Computed values

| compound | space group | system | functional | remark | result |
|---|---|---|---|---|---|
| amorphous gallium zinc oxide with an atomic Ga:Zn ratio of 1:1 | - | O atom (bonded to 2 Ga and 1 Zn; 2.75 Å from the defect) at interstitial H (charge -1; as H on metal; nearest metals Zn at 1.6 Å, Zn at 1.8 Å, Ga at 3.1 Å, Ga at 3.1 Å and Zn at 3.3 Å) | DFT (r2SCAN) | not checked against measurements; a learned potential made the glass; usually not the lowest form at this charge; without the cell's charged background, about 0.2 eV higher per unit of positive charge; with the core hole its sign may differ | initial-state O 1s binding-energy shift (relative to its element's mean in the defect-free film) -0.14 eV; initial-state O 1s binding-energy shift (relative to the same atom without the defect) -0.07 eV |
| C–O bond scission in CO* to give C* + O* on the Rh(211) surface precovered with 9.4 CO/nm² | - | 1.07 nm² of surface per periodic cell | harmonic transition-state theory on RPBE//rev-vdW-DF2 | the barrier may be too high, as the path starts above the reactants' lowest state | log10 of the forward rate constant in s⁻¹ (200 °C) -16.9; log10 of the forward rate constant in s⁻¹ (300 °C) -11.8; log10 of the forward rate constant in s⁻¹ (400 °C) -8.1; log10 of the backward rate constant in s⁻¹ (300 °C, per site at unit coverages) -0.1; log10 of the reaction probability per collision from the gas (300 °C, if the layer doesn't block it) -21.9 |
| atomic N on the W(100) surface | - | 1.2 N atoms/nm², most stable site | r2SCAN+rVV10 on rescaled rev-vdW-DF2 geometries | the same calculation in rev-vdW-DF2 missed its lab check on pure metals | adsorption energy (N taken from gaseous NH3 minus 3/2 H2, negative if exothermic) -1.16 eV |
| near-interface V_Ga for Si3N4 on polar-face Al0.25Ga0.75N | - | 5.8 Å deep in Al0.25Ga0.75N, measured from interface 1 (metal-polar (0001) face of Al0.25Ga0.75N against Si3N4), 4 N neighbours | HISS | one site in one model; a metastable level in HSE06; the defect moves or rebonds away from this site; the same calculation in HSE06 missed its lab check | transition level above valence band of Al0.25Ga0.75N (+3/+2) 1.45 eV; transition level above valence band of Al0.25Ga0.75N (+2/+1) 1.59 eV; transition level above valence band of Al0.25Ga0.75N (+1/0) 0.74 eV |
| bare Mo(211) following bromine adsorption, 8.3 × 10¹⁴ cm⁻² Br added | - | removal of one surface atom as Mo(g), simulation cell with a 0.97 nm² cross-section parallel to the surface | RPBE//r2SCAN+rVV10 | not checked against measurements; an upper bound | removal energy (at the easiest site found, with any ligands taken from the surface) 6.48 eV |
| cubic gallium antimonide GaSb | F-43m | Cu_i at the 90° Ga-core Shockley partial, Burgers vector 1/6⟨112⟩, line along ⟨110⟩, glide plane (111), core structure: glide set, with the double-period reconstruction, one defect per 17.3 Å of line | DFT (r2SCAN) | - | distance from Cu to its nearest atom (at the core, charge +1) 2.49 Å; Löwdin charge of Cu (at the core, charge +1) 0.76 e; distance of its best site from the core's centre (charge +1) 1.1 Å; excess Voronoi volume of its best site in the clean core (charge +1) -1.7 % |
| AlF/NiAl(100) adlayer system with Al termination | - | 1.0 nm² of surface per periodic cell | RPBE//rev-vdW-DF2 | not checked against measurements; lies above a mixture of thinner and denser layers in rev-vdW-DF2 | mean adsorption energy per adsorbate (negative if bound) (6.0 per nm²) -1.92 eV |
| tetragonal ordered AlSb0.5As0.5 | P-4m2 | B_Al center, ordered phase of the alloy | hybrid DFT (HSE06) | - | only stable charge 0.00 e |
| gaseous BO(OH) | - | name: hydroxooxoboron | binary-encounter-Bethe (BEB) theory on G0W0 levels//ωB97X-D3(BJ) | not checked against measurements | total electron-impact ionization cross section at 15 eV 0.247 Å²; total electron-impact ionization cross section at 20 eV 1.15 Å²; total electron-impact ionization cross section at 30 eV 2.69 Å²; total electron-impact ionization cross section at 50 eV 4.25 Å²; total electron-impact ionization cross section at 70 eV 4.79 Å²; total electron-impact ionization cross section at 100 eV 4.93 Å² |
| clean Ge(100)-p(2×2) with buckled dimers | - | band of the antisymmetric C-H stretch of CH3 bonded to N (2 modes per cell) at the reacting site after the step SiMe3(NMe2) → SiMe3* + NMe2*, cell covering 1.3 square nanometres | rev-vdW-DF2 | the product may have lower forms | harmonic wavenumber (intensity-weighted mean) 2979 cm-1 |
| clean (0001) surface of β-Si3N4 | - | C atom (bonded to H, O and 2 C) of intact adsorbed AlMe2(OiPr), surface coverage 0.67 nm⁻² | HSE06 ΔSCF on r2SCAN+rVV10 geometries | its lab check passed, but had no case like this; the surface is metastable, as it has a lower form; at best metastable, as a reacted form is lower | core-level C 1s binding energy (from the vacuum level of the adsorbate-free surface, calibrated to one measured line) 292.88 eV |
| a Si vacancy near the interface of HfO2/SiO2 on Si(001) | - | 4.4 Å into the Si from interface 1, the upper (001) face of Si against SiO2, at a site bonded to 4 Si, Fermi level at the VBM of Si, against Si | DFT (r2SCAN) | one site in one model; the defect moves or rebonds away from this site; not converged with the cell's size; not checked against measurements | formation energy (charge +2) 3.82 eV |
| tetragonal Cu-Al compound CuAl2 | I4/mcm | Os_Cu center, chemical-potential range limited by precipitation of the pure elements or by vacancies forming spontaneously, without other compounds as competing phases | optB86b-vdW on r2SCAN geometries | not checked against measurements | solution energy (Cu-rich, Os from bulk Os) -0.38 eV; solution energy (Al-rich, Os from bulk Os) -0.87 eV |
| corundum (Al2O3) | - | Be_Al center, C3-symmetric defect with net charge -1 | RPBE at r2SCAN's lattice | - | mean distance from Be to 3 O neighbours (for the defect's Be) 1.642 Å |
| TiN(111), with a full layer of NH in the places of the next N | - | Br atom (bonded to Hf; accepting an H bond from N; one of 4 alike) of intact adsorbed HfBr4, coverage 1.08 per nm² | r2SCAN ΔSCF on r2SCAN+rVV10 geometries | not checked against measurements; an idealized termination | core-level Br 3d5/2 binding-energy shift (relative to Br bonded to Hf in gaseous HfBr4, after adding the adsorbate-free surface's work function) -5.53 eV; initial-state part of the Br 3d5/2 shift (relative to Br bonded to Hf in gaseous HfBr4, after adding the adsorbate-free surface's work function) -3.82 eV; final-state (screening) part of the Br 3d5/2 shift (relative to Br bonded to Hf in gaseous HfBr4, after adding the adsorbate-free surface's work function) -1.71 eV |
| rutile SnO2 | P42/mnm | N on O's site next to N on O's site, charge +1, spin 1/2, about C1 symmetry, nucleus: Sn with 5 O at 2.05 to 2.07 Å and 1 N at 2.23 Å, 3.24 Å from the atom with the most spin | r2SCAN on HSE06 geometries | this charge is never the stable one; the isotropic part lacks core polarization | isotropic ¹¹⁹Sn hyperfine coupling a -787 MHz; axial ¹¹⁹Sn hyperfine coupling b (A∥ = a + 2b) -37.1 MHz |
| monoclinic HfO2 | P2_1/c | Sc_Hf-Cu_i pair, charge +1, spin 1/2, about C1 symmetry, nucleus: Sc with 7 O at 2.05 to 2.33 Å and 1 Cu at 2.51 Å, part of the defect, 2.51 Å from the atom with the most spin | DD-PBE0 on HSE06 geometries | not checked against measurements | quadrupole coupling eQVzz/h of ⁴⁵Sc 11.5 MHz |
| amorphous indium zinc oxide with an atomic In:Zn ratio of 1:1 | - | O atom (bonded to 1 In and 2 Zn; 2.02 Å from the defect) at interstitial H (charge -1; as a hydroxyl; nearest metals Zn at 2.4 Å, Zn at 2.5 Å, Zn at 2.6 Å, Zn at 2.8 Å and In at 3.3 Å) | HSE06 on r2SCAN geometries | such values missed their lab check; a learned potential made the glass; it may ionize in a larger cell; metals trap two of the electrons, and in HSE06 such forms are almost never as stable as charge +1 | quadrupole coupling C_Q of ¹⁷O 4.14 MHz |
| interstitial Cl in non-crystalline In-Zn oxide of metal ratio In:Zn = 5:1 | - | at a site where it rests at charge -1 as a chloride ion, with Cl bonded to In at 2.65 Å, In at 2.74 Å, In at 2.82 Å, In at 2.93 Å, Fermi level at the conduction band minimum, against ½Cl2 | HISS | a learned potential made the glass; not checked against measurements; one site in one model; includes a lasting rearrangement of the glass | formation energy (charge -1) -0.29 eV |
| aluminum nitride AlN | - | Al_N center, charge +4, atom: Al with 4 N at 2.05 to 2.14 Å and 5 Al at 2.45 to 2.49 Å, part of the defect | DFT (r2SCAN) | metastable, as the same atoms form a lower defect | Bader charge of Al (ground state) 1.23 e; change in the Bader charge of Al (from the perfect crystal) -1.17 e |
| bixbyite In2O3 | Ia-3 | Tc_In center, charge +2, spin 1, on the In site with 6 O at a mean 2.19 Å, about C2 symmetry, nucleus: In with 6 O at 2.12 to 2.31 Å, 3.38 Å from the atom with the most spin, mean of 2 alike | PBEsol on HSE06 geometries | - | quadrupole coupling eQVzz/h of ¹¹⁵In 127 MHz; net spin on the atom (in its Voronoi cell) 0.014 electrons |
| uncoated beta-Ga2O3(010) | - | ordered monolayer of the carboxylic acid C19H38O2 (R-COOH → RCOO* + H*, R = octadecyl, H* on a surface anion), surface density 1.46 molecules per nm², 1 in each cell | optB88-vdW on rev-vdW-DF2 geometries | this kind of calculation missed its lab check; such changes were mostly too negative | change in work function on coating (the step in the vacuum level, with no band bending) -1.28 eV |
| the aqueous oxidation of the In-Sb bond of InCl2(H2O)-SbH2 (a cluster model of InSb) by H2O2 | - | 3 further explicit waters, etchant at 1 mol/L, an alternative to the lowest path found, multistep oxidation | ωB97M-V/SMD//B3LYP-D4 | this method missed its lab check; the vibrations don't confirm a saddle; probably too high, as this functional overestimates saddles with a long O-O bond; the metal has fewer neighbors than in many solids, so may react far more easily than its film; the metal may hold too few waters; ωB97M-V's barriers on metals are below measured ones | Gibbs energy barrier at 25 °C (largest rise from the reactants or any minimum reached first) 122.5 kJ/mol |
| C-type Sc2O3 | - | Zr_Sc-Zr_Sc pair, lowest-energy configuration for each charge state | hybrid DFT (HSE06) | the supercell may bias an open shell's anisotropy; not checked against measurements | change in formation energy at a hydrostatic volume change of -1.5% (charge -1, Fermi level at the valence band top) 146 meV; change in formation energy at a hydrostatic volume change of +1.5% (charge -1, Fermi level at the valence band top) -144 meV; change in formation energy at -2% biaxial strain in the (001) plane in the most favourable orientation (charge -1, Fermi level at the valence band top) 147 meV; change in formation energy at +2% biaxial strain in the (001) plane in the most favourable orientation (charge -1, Fermi level at the valence band top) -310 meV; change in formation energy at -1% strain under uniaxial stress along [110] in the most favourable orientation (charge -1, Fermi level at the valence band top) 3 meV; change in formation energy at +1% strain under uniaxial stress along [110] in the most favourable orientation (charge -1, Fermi level at the valence band top) -84 meV |